Simulation summary

Q: What does transition-state theory on r²SCAN+rVV10 give for the reaction O-H* + SiMe3(OMe) → O-SiMe3* + MeOH (SiMe3(OMe) = methoxytrimethylsilane) on amorphous Al2O3 with 7.2 OH per 100 Å² of surface (1.11 nm² slab cell, gas phase at 10 Pa) (remark: this method missed its lab check on sticking probabilities; crowded by its periodic images; one patch of a glass that a learned potential made; the slab has a lower form)?
A: The log₁₀ of the net reaction rate per surface site (s⁻¹) at 150 °C, side reactions ignored is -4.9, the log₁₀ of the net reaction rate per surface site (s⁻¹) at 250 °C, side reactions ignored is -4.4, the log₁₀ of the net reaction rate per surface site (s⁻¹) at 350 °C, side reactions ignored is -4.0 and the log₁₀ of the net reaction rate per surface site (s⁻¹) at 450 °C, side reactions ignored is -3.7.

Task: estimate the RPBE//rev-vdW-DF2 result for SiHCl* → SiCl* + H* on Ir(111) (remark: not checked against measurements).
Answer: reaction energy with each species adsorbed separately -0.88 eV